Crystal & Space group & Case & Theory & Remark & Result \\
\hline
CrRuAs2 & Pmc21 & - & SCAN & doubtful: it includes the strain energy of another functional's geometry & formation energy per atom -0.37 eV per atom \\
LaTi2BiO6 & R32 & (0001) biaxial strain, ε = +1.6% & SevenNet-l3i5 (machine-learned potential) & - & volume per atom 12.6 A^3/atom \\